Simulation summary

HSE06+D3(BJ) run on triclinic HfPt2Se6Te2Ti (space group P1, triclinic) (remark: doubtful: it includes the strain energy of another functional's geometry) finished: mixing energy relative to TiPtSe3Te and HfPtSe3Te in the Cm structure = 4.640 meV/atom